Simulation summary

r2SCAN+U+rVV10 run on ZnNi₉O₁₀ (P1̄) finished: B0 = 217 GPa